Calculated properties

When LaYAl2O6 (R32) (+2% strain applied along the [0001] axis) is calculated with PET-MAD-S 1.6 (machine-learned potential), the energy relative to the unstrained cell is 4.545 meV/atom and the uniaxial stress, positive in tension is 6.829 GPa.
When TaW (Pm-3m) is calculated with r²SCAN, the volume is 16.9 Å³ per atom.
When PbSiGe2 (P-4m2) is calculated with PBEsol, the density of states within about 0.2 eV of the Fermi level is 0.100 states/eV per atom, the shear modulus (Hill average) is 28.99 GPa, the Young's modulus (Hill average) is 74.20 GPa, the elastic constant C11 is 97.91 GPa, the elastic constant C12 is 30.82 GPa and the elastic constant C13 is 40.83 GPa.
In the lab, unstrained HfO2 (amorphous) shows a band gap of 5.7 eV (electron energy loss spectroscopy). When orthorhombic-I HfO2 (Pbca) (-0.8% biaxial strain parallel to (100)) is calculated with HSE06@PBE, the calculated band gap is 5.93 eV.
When Ba2BiNbO6 (P4/mmm) is calculated with CHGNet 0.3.0 (machine-learned potential), the volume is 16.5 Å³ per atom.
When Au2ClBr (I41md) is calculated with PBE, the hole mass (harmonic mean over directions) is 0.670 m_e.
We ran PBEsol on CuAsTe2 (P-4m2) and found that its volume is 27.8 Å³ per atom.
We ran GW (G0W0 from PBE) on GeSi3 (P-4m2) and found that its calculated band gap is 0.87 eV.
We ran RPBE on L12 Pd3Au (remark: doubtful) and found that its mean Fermi velocity is 2.423 10⁵ m/s.
When Mn2GaAl2Pb (P4mm) (on the lattice of Mn2GaAl2Ge) is calculated with r2SCAN+rVV10, the net magnetic moment is 0.70 μB per atom.
We ran PBEsol on Cs2PtI6 (Fm-3m) (+1.2% biaxial strain in the (001) plane) and found that its energy relative to the unstrained cell is 0.500 meV/atom and its mean in-plane stress, positive in tension is 0.166 GPa.
We ran LDA on MgZnSe2 (P4/mmm) and found that its calculated band gap is 0.00 eV.
When 2H delafossite CuGaO2 is calculated with PBEsol, the shear modulus (Hill average) is 62.45 GPa, the Young's modulus (Hill average) is 166.6 GPa, the elastic constant C11 is 243.6 GPa, the elastic constant C12 is 87.05 GPa and the elastic constant C13 is 108.2 GPa.
We ran PBEsol on Sn4SSe2Te (Pmmm) (sheared by +6.75% between the [001] and [010] axes) and found that its energy relative to the unstrained cell is 5.503 meV/atom and its shear stress is 0.918 GPa.
We ran PBEsol on GeHfO3 (Amm2) and found that its mean electron effective mass is 0.50 electron masses.
Experimentally, unstrained BaTiO3 (tetragonal, P4mm) has a smallest direct gap of 3.13 eV (single crystal, 298 K, from k^2 extrapolation, optical absorption edge). When rhombohedral BaTiO3 (+4.5% biaxial strain parallel to (0001)) is calculated with PBEsol0, the calculated smallest direct gap is 5.253 eV.
When HfNbNO3 (P21) is calculated with PBEsol, the volume is 11.0 Å³ per atom.
When In5GaSe5S (P3m1) (+3% uniaxial strain along [1-100]) is calculated with r2SCAN+D3(BJ), the calculated smallest direct gap is 0.418 eV.
We ran PBEsol on cubic LaCoO3 (under an applied pressure of 7.5 GPa) and found that its density of states within about 0.2 eV of the Fermi level is 0.805 states/eV per atom and its spin polarisation near the Fermi level is -79.84 %.
We ran PBE on LiBaAs (P-6m2) (remark: without LO-TO splitting) and found that its highest zone-center phonon frequency is 339 cm⁻¹.
When Ba2BiSbO6 (R-3) (+0.8% biaxial strain parallel to (10-10)) is calculated with PBEsol (remark: without LO-TO splitting), the highest zone-center phonon frequency is 651 cm⁻¹.
When In8TeSSe6 (R3m) (-2% biaxial strain parallel to (0001)) is calculated with PBE+D3(BJ), the mean electron effective mass is 0.10 electron masses.
When TaSiCSn (Pmm2) is calculated with PBEsol, the density of states within about 0.2 eV of the Fermi level is 0.622 states/eV per atom.
When Zn3PBi (Pmm2) (ε_biax = +2.4% in the (001) plane, all other strains zero) is calculated with PBEsol (remark: doubtful), the energy relative to the unstrained cell is 7.897 meV/atom.